DFT results

Calculations on the second transition state in the aqueous cleavage of the Ge-Ge bond of Ge(GeH3)3-GeH3 (a cluster model of germanium) by HF with H3O⁺ (3 further explicit waters, etchant at 1 mol/L, its parts already together, dissociative path; at this point: Ge-F forms and 2 H transfers) with B3LYP-D4/C-PCM yield a length of the Ge–Ge bond to the leaving group of 3.253 Å, a modulus of the imaginary frequency ωi of 37 cm⁻¹, an interatomic distance r(Ge-F) for the developing bond of 3.144 Å and an angle between the forming bond and the leaving-group bond of 141 deg.